Simulation summary

[ωB97X-D3(BJ)] the gas-phase protolysis Rh(C2H4)2Cp + CH3CH2OH → Rh(CH3CH2O)(C2H4)2 + CpH: Rh-C distance (reacting bond in the first reactant) = 2.20 Å, Rh-C Mayer bond order (reacting bond in the first reactant) = 1.83, Hirshfeld charge on the Rh in the first reactant = 0.37 e, H-O distance (reacting bond in the second reactant) = 0.96 Å, H-O Mayer bond order (reacting bond in the second reactant) = 0.98
[ωB97X-D3(BJ)] gas-phase ligand-exchange reaction RhH(CO)4 + In(CH3)3 → Rh(CH3)(CO)4 + InH(CH3)2: Rh-C distance (new bond in the first product) = 2.13 Å, Rh-C Mayer bond order (new bond in the first product) = 0.88, Hirshfeld charge on the Rh in the first product = 0.21 e, In-H distance (new bond in the second product) = 1.74 Å, In-H Mayer bond order (new bond in the second product) = 0.93, Hirshfeld charge on the In in the second product = 0.55 e
[ωB97X-D3(BJ)] gas-phase ligand exchange Rh(Me-amd)(CO)2 + Al(CH3)3 → Rh(CH3)(CO)2 + Al(Me-amd)(CH3)2, Me-amd: N,N'-dimethylacetamidinate: Rh-C distance (new bond in the first product) = 2.04 Å, Rh-C Mayer bond order (new bond in the first product) = 0.86, Hirshfeld charge on the Rh in the first product = 0.23 e, Al-N distance (new bond in the second product) = 1.94 Å, Al-N Mayer bond order (new bond in the second product) = 1.28, Hirshfeld charge on the Al in the second product = 0.49 e